We ran PBEsol on r2SCAN geometries on an Al atom inserted into amorphous Al2SiO5 (q = +3, mean over supercells) (remark: not checked against measurements; a learned potential made the glass; a lower path may be missing) and found that its barrier to migrate 10 Å from its lowest site is 2.85 eV.